Q: What does rev-vdW-DF2//r2SCAN+rVV10 give for the reaction GaCl3 → GaCl2* + Cl* at a full inhibitor layer of (dimethylamino)trimethylsilane (bound by SiMe3(NMe2) + H* → SiC3H9* + C2H7N; 2.5 per nm²) on amorphous HfO₂ surface bearing 6.7 OH groups per nm² (surface cell area 1.19 nm²) (remark: not checked against measurements; one patch of a glass that a learned potential made)?
A: The transition-state energy (relative to the separated reactants) is -0.24 eV, the activation barrier (from the adsorbed state) is 1.31 eV, the shift of the transition-state energy by the inhibitor (inhibited less uninhibited surface, each at its best site) is 1.11 eV and the reaction energy (from the separated reactants to the adsorbed products) is -0.25 eV.